* transition state for gas-phase ligand exchange between MoO2F2 and SiH(CH3)3 to give MoH(O)2F and SiF(CH3)3, singlet pathway: ωB97X-D3(BJ) length of the forming Si–F bond 1.94 Å, Mayer bond order of the forming Si-F bond 0.47
* SiF4···HN(CH3)2 precursor complex on the gas-phase protolysis pathway to SiF3N(CH3)2 + HF, S = 0: ωB97X-D3(BJ) distance between the Si and F atoms whose bond is broken in the reaction 1.61 Å, Si-F Mayer bond order (bond broken by the reaction) 1.06, distance between the H and N atoms whose bond is broken in the reaction 1.02 Å, H-N Mayer bond order (bond broken by the reaction) 0.94, silicon–nitrogen distance for the bond that the reaction forms 2.07 Å, Si-N Mayer bond order (bond formed by the reaction) 0.62
* the product complex of the gas-phase ligand exchange GaF3 + SiCl(CH3)3 → GaClF2 + SiF(CH3)3, singlet: ωB97X-D3(BJ) silicon–fluorine distance for the bond that the reaction forms 1.70 Å, Si-F Mayer bond order (bond formed by the reaction) 0.76
* second transition state in the aqueous cleavage of the Si-F bond of Si(OH)3-F by OH⁻, 2 further explicit waters, etchant at 1 mol/L, associative path; at this point: Si-F breaks: B3LYP-D4/C-PCM silicon–fluorine separation along the bond to the leaving group 2.132 Å, magnitude of the imaginary vibrational frequency 156 1/cm
* product complex (PC) for SiF4 + CH3C(O)OH → SiF3OC(CH3)(O) + HF (protolysis, gas phase), S = 0: ωB97X-D3(BJ) distance between the Si and F atoms whose bond is broken in the reaction 5.47 Å, Si-F Mayer bond order (bond broken by the reaction) 0.00, distance between the H and O atoms whose bond is broken in the reaction 1.71 Å, H-O Mayer bond order (bond broken by the reaction) 0.08, silicon–oxygen distance for the bond that the reaction forms 1.65 Å, Si-O Mayer bond order (bond formed by the reaction) 1.15